When the (100) surface of MgNb2Ir2 (space group P4/mbm) (3.8 Å film) is calculated with PET-OMat-S (machine-learned potential), the surface energy is 2.06 J/m².

When the (10-10) Sr2Zn6Ga3 surface (space group P-62m) (20.0 Å thick) is calculated with rev-vdW-DF2 (remark: doubtful: it includes the strain energy of another functional's geometry), the surface energy is 0.81 J/m².

When the (110) MgLaYAg surface (space group P4mm) (5.3 Å thick) is calculated with r2SCAN, the surface energy is 0.94 J/m².

When the (11-20) surface of RbErO2 (space group R-3m) (3.4 Å film) is calculated with MACE-MPA-0+D3(BJ) (machine-learned potential), the surface energy is 0.93 J/m².

We ran TM on the (0001) K2Na2HgAs2 surface (space group R-3m) (9.4 Å thick) (remark: doubtful: it includes the strain energy of another functional's geometry) and found that its surface energy is 0.17 J/m².

We ran PET-MAD-S 1.6 (machine-learned potential) on the (001) HfPd8Al2 surface (space group Immm) (12.2 Å thick) and found that its surface energy is 1.61 J/m².

We ran PBEsol on the (100) ThZn4 surface (space group I4/mmm) (4.2 Å thick) and found that its surface energy is 1.37 J/m².

We ran SCAN on the (100) surface of Al2PAs (space group Pca21) (3.4 Å film) (remark: doubtful: it includes the strain energy of another functional's geometry) and found that its surface energy is 0.49 J/m².

We ran r2SCAN on the (110) ZrTi2Ru3 surface (space group P4/mmm) (8.8 Å thick) and found that its surface energy is 2.50 J/m².

We ran PBEsol on the (100) KAuTe2 surface (space group P4/mbm) (4.0 Å thick) and found that its surface energy is 0.16 J/m².

When the (10-10) Zr6Al2P surface (space group P-62m) (6.5 Å thick) is calculated with PBEsol, the surface energy is 2.01 J/m².

When the (101) YSc4Pd5 surface (space group P4/mmm) (13.0 Å thick) is calculated with PBEsol, the surface energy is 1.68 J/m².

When the (10-10) CoAuCuSn3 surface (space group P-3m1) (3.5 Å thick) is calculated with PBEsol, the surface energy is 0.97 J/m².

When the (10-10) Fe5Sn surface (space group P-3m1) (10.6 Å thick) is calculated with HSE06 (remark: doubtful: it includes the strain energy of another functional's geometry), the surface energy is 1.91 J/m².

We ran r2SCAN on the (010) In2GeTe6 surface (space group C2/c) (13.4 Å thick) and found that its surface energy is 0.28 J/m².

We ran HSE06 on the (11-20) InBP2 surface (space group P3m1) (9.0 Å thick) (remark: doubtful: it includes the strain energy of another functional's geometry) and found that its surface energy is -0.16 J/m².